Simulation summary

With r2SCAN+rVV10, we obtain for BaAsF in No. 63 a net magnetization of 0.00 μ_B/atom.

Calculations on BaLuAgSe3 in No. 63 with r2SCAN+rVV10 yield a net magnetization of 0.00 μ_B/atom.

Calculations on PbRhTe in No. 14 with r2SCAN yield a net magnetization of 0.00 μ_B/atom.

Calculations on rock salt TmS with r2SCAN (remark: 4f moments left out) yield a net magnetization of 0.00 μ_B/atom.

With r2SCAN, we obtain for LaNi3Si2 in No. 194 a net magnetization of 0.00 μ_B/atom.

Calculations on Rb2Tl12Te7 in No. 174 with HSE06 yield a net magnetization of 0.00 μ_B/atom.

Calculations on BaCd2O3 in No. 71 with HSE06 yield a net magnetization of 0.00 μ_B/atom.

With r2SCAN+rVV10, we obtain for Ba5Bi3O in No. 140 a net magnetization of 0.00 μ_B/atom.

With HSEsol, we obtain for Sr2Ti3O8 in No. 35 a net magnetization of 0.00 μ_B/atom.

Calculations on chalcopyrite BeSnP2 with HSE06 yield a net magnetization of 0.00 μ_B/atom.

Calculations on Pd5Ga2Ge in No. 55 with r2SCAN yield a net magnetization of 0.00 μ_B/atom.

Calculations on RbSH in No. 11 with r2SCAN+rVV10 yield a net magnetization of 0.00 μ_B/atom.

Calculations on SnGe4Te4Se in No. 160 with r2SCAN+rVV10 yield a net magnetization of 0.00 μ_B/atom.

With r2SCAN+rVV10, we obtain for Nb6PtGe in No. 200 (remark: the magnetic order is undecided) a net magnetization of 0.17 μ_B/atom.

Calculations on Th5Ge4S in No. 87 with r2SCAN yield a net magnetization of 0.00 μ_B/atom.

With r2SCAN+rVV10, we obtain for ThZnGe2 in No. 139 a net magnetization of 0.00 μ_B/atom.

With r2SCAN, we obtain for LiCa2FeN2 in P42/mnm a net magnetization of 0.00 μ_B/atom.

With r2SCAN, we obtain for Fe4CoAl in No. 123 a net magnetization of 2.01 μ_B/atom.

With r2SCAN, we obtain for Ag2SO4 in No. 227 a net magnetization of 0.00 μ_B/atom.

With r2SCAN, we obtain for B2 MnNi a net magnetization of 2.40 μ_B/atom.

Calculations on YZr in No. 57 with PBEsol yield a net magnetization of 0.00 μ_B/atom.

Calculations on CdZn4Se5 in I-4 with r2SCAN yield a net magnetization of 0.00 μ_B/atom.

Calculations on Li2Pd3B in No. 212 with r2SCAN yield a net magnetization of 0.00 μ_B/atom.

With r2SCAN, we obtain for NbMnB3 in Cmcm a net magnetization of 0.00 μ_B/atom.

Calculations on D03 TaW3 with revTPSS yield a net magnetization of 0.00 μ_B/atom.

With r2SCAN, we obtain for Fe13Ir3 in Pm-3m a net magnetization of 2.43 μ_B/atom.

With r2SCAN+rVV10, we obtain for Ti2PTe2 in No. 166 a net magnetization of 0.00 μ_B/atom.

With r2SCAN+rVV10, we obtain for SnSi3Te4 in No. 160 a net magnetization of 0.00 μ_B/atom.

With r2SCAN+rVV10, we obtain for K2GeSe4 in No. 14 a net magnetization of 0.00 μ_B/atom.

With r2SCAN+rVV10, we obtain for SrCuBi in P63/mmc a net magnetization of 0.00 μ_B/atom.

Calculations on CuCd2GaSe2S2 in No. 8 with r2SCAN+rVV10 yield a net magnetization of 0.00 μ_B/atom.

Calculations on K4MgMo3O12 in P-1 with r2SCAN yield a net magnetization of 0.00 μ_B/atom.